{"compound": "2H-aluminum nitride", "system": "Ti_Al, charge -1, spin 1, about C3v symmetry, nucleus: N with 4 Al at 1.89 Å, 4.26 Å from the atom with the most spin, mean of 6 alike", "method": "r2SCAN on HSE06 geometries", "e²Qq/h (¹⁴N) [MHz]": -0.18, "atomic spin population (Voronoi partitioning) [electrons]": 0.002}